inward diffusion of N at the Co/Si-terminated CoSi(100) surface, the most weakly bound atom of an adsorbed layer of 5.1 N atoms/nm² (4 per cell), with the others left on the surface, from its most stable site up to 2.15 Å deep to that 2.15 to 4.3 Å deep | rev-vdW-DF2 (remark: not checked against measurements; magnetic, but relaxed without spin; the saddle leads to a state with another adatom moved) | energy barrier for the entire pathway, neglecting zero-point vibrational energy 2.63 eV | ΔE_ZPE (transition state minus initial state) -0.03 eV | frequency factor at 300 °C 8.6e+12 s⁻¹
m-ZrO2, H_{i}-Nb_{Zr} complex, ground-state configuration in each charge state | HSE06 (remark: not checked against measurements) | relaxation volume in charge state 0 -2.7 Å^3 | strain derivative of the formation energy in charge state 0 under tensile biaxial strain in the (001) plane -20 meV/% | strain coefficient of the formation energy for uniaxial stress along [100], tension positive, charge state q = 0 10 meV/%
zinc blende GaN co-doped with 25% Mg and 25% Sn on the cation sites, zero stress, one Ga24Mg12Sn12N48 special quasirandom structure (SQS) | r2SCAN+rVV10 | effective coordination number (ECN) of N 3.9 | mean bond length around N 2.007 Å
AlN, Hf_{Al}-Hf_{Al} complex, charge +1, spin 1/2, about Cs symmetry, nucleus: Al with 4 N at 1.87 to 1.91 Å, 3.08 Å from the atom with the most spin | r2SCAN on HSE06 geometries (remark: the isotropic part lacks core polarization) | isotropic component of the aluminum-27 hyperfine interaction -6.59 MHz | ²⁷Al anisotropic hyperfine constant b (A∥ = a + 2b) 3.97 MHz
clean amorphous InGaZnO4 surface, band of the umbrella of CH3 bonded to Al (one mode per cell) at the reacting site after the step AlMe2* → AlMe* + Me* (earlier: AlMe3 monomer dissociates at its bond to Me), computational cell 1.2 nm² in area | PBEsol (remark: such values missed their lab check in r2SCAN+rVV10; one small patch, and a learned potential made the glass; the product may have lower forms) | ω_harm 1150 1/cm
gaseous AsMe2(SiMe3)⁺, doublet, cation of: dimethyl(trimethylsilyl)arsine | ωB97X-D3(BJ) | zero point energy (ZPE) 5.082 eV
BaF2 (Fm-3m), fluorite-type structure, in shear on (111) along [11-2], other stresses relaxed | r²SCAN | shear stress (true) at 1.4% applied shear strain 0.35 GPa | shear stress (true) at 3.5% applied shear strain 0.89 GPa | shear stress (true) at 7% applied shear strain 1.77 GPa | shear stress (true) at 10.5% applied shear strain 2.65 GPa | shear stress (true) at 14% applied shear strain 3.56 GPa | shear stress (true) at 17.5% applied shear strain 4.47 GPa
the reaction RhH(PF3)4* → Rh(PF3)4* + H* on Rh(111) precovered with 7.6 H per nm², 1.57 nm² cell | r2SCAN+rVV10//rev-vdW-DF2 (remark: the same calculation in rev-vdW-DF2 missed its lab check on clean surfaces' barriers; the slab's lower magnetic state isn't used) | activation barrier relative to the adsorbed reactant 0.17 eV | E_TS − E(gas-phase reactant) -2.35 eV
gaseous Ti(CH3CH2O)F3 | ωB97X-D3(BJ) | magnitude of the dipole moment 3.56 D
c-BN, Ti_{B}, charge 0, spin 1/2, about D2d symmetry, nucleus: N with 4 B at 1.54 to 1.57 Å, 3.99 Å from the atom with the most spin, mean of 8 alike | DD-PBE0 on HSE06 geometries | isotropic ¹⁴N hfcc 0.91 MHz | axial part b of the ¹⁴N hyperfine interaction (A∥ = a_iso + 2b) 0.14 MHz | ¹⁴N nuclear quadrupole coupling constant -0.43 MHz | site spin magnetisation (Voronoi-cell integration) 0.001 electrons
hydroxylated α-cristobalite SiO2(101) (single silanols, 4.9 OH/nm²), reaction Ga-O-H* + SiMe3(NMe2) → Ga-O-SiMe3* + HNMe2 (next cycle's ligand exchange; following O-H* + GaMe3 → O-GaMe2* + CH4 and then O-GaMe2* + H2O → O-GaMe(OH)* + CH4 and then O-GaMe(OH)* + H2O → O-Ga(OH)2* + CH4; the grafted Ga is bonded to one O and one OH of the surface), simulation box cross-sectional area: 1.63 nm2 | r2SCAN+rVV10 (remark: this method missed its lab check on barriers; a higher saddle may lie on the way; the barrier may be largely the molecule's release from another site; the starting surface has a lower form) | activation energy E_a measured from the adsorbed state 1.30 eV | ΔE‡ relative to separated reactants -0.15 eV | back-reaction barrier from the surface-bound products 0.99 eV
V_N–2H complex near the interface of Si3N4 on the polar Al0.25Ga0.75N faces, 1.4 Å from interface 1 on the Al0.25Ga0.75N side, metal-face Al0.25Ga0.75N(0001) in contact with Si3N4 | TASK (remark: one site in one model; a metastable level in HSE06; its depth differs with its charge; the same calculation in HSE06 missed its lab check) | thermodynamic charge transition level ε(+1/0) referenced to the Al0.25Ga0.75N valence band maximum 3.38 eV | thermodynamic charge transition level ε(0/-1) referenced to the Al0.25Ga0.75N valence band maximum 2.76 eV
bixbyite In2O3 (Ia-3), N on O's site next to N on O's site, charge +2, spin 1, about C2 symmetry, nucleus: In with 6 O at 2.12 to 2.23 Å, 4.83 Å from the atom with the most spin, mean of 2 alike | PBEsol on HSE06 geometries | site spin magnetisation (Voronoi-cell integration) 0.002 electrons
pristine GaAs (110) facet, C atom (in C4H10Ga; bonded to 3 H and C; one of 2 alike) of reacted GaEt3 (split into C4H10Ga (on As) and C2H5 (on Ga)), coverage 0.74 × 10¹⁴ cm⁻² | r2SCAN+rVV10 (remark: other products may be lower) | smallest bonded C–H distance 1.09 Å | maximum bond distance r_max(C–H) 1.10 Å | r(C-C) 1.52 Å | z coordinate relative to the highest non-hydrogen atom of the slab without adsorbate 2.4 Å
SH/H-terminated Ge(100)-(2×1) (one of each per dimer, all SH on the same side of the dimer row), C atom (in C2H5Zn; bonded to 2 H, C and Zn) of the adsorbed product of the step S-H* + ZnEt2 → S-ZnEt* + C2H6, coverage 0.78 × 10¹⁴ cm⁻² | HSE06 ΔSCF on r2SCAN+rVV10 geometries (remark: its lab check passed, but had no case like this; the product may have lower forms) | C 1s BE (vs. E_vac of the adsorbate-free surface, one-point calibration to experiment) 288.39 eV
amorphous Si2N2O with NH2, OH and NH surface densities of 1.7, 3.4 and 3.4 nm⁻², respectively, etch step (*NH)2(*O)Si(OH) + HF(g) + H2O(g) → (*NH)2SiF(OH) + *OH + H2O(g) (HF breaking the Si-O back bond, with H2O as the proton's relay), fourfold-coordinated Si, initially 1.62/1.66 Å from its O neighbors and 1.70/1.73 Å from its N neighbors, 1.66 Å bond dissociates, 1.18 nm² simulation cell | r2SCAN+rVV10 (remark: one patch of a glass that a learned potential made; one site of one small amorphous model; the surface is metastable, as it has a lower form) | ΔE_ZPE, adsorbed reactant to TS 0.00 eV | change in zero-point energy from the separated reactants to the transition state 0.13 eV | zero-point contribution to the pre-reaction co-adsorption energy of the two molecules 0.13 eV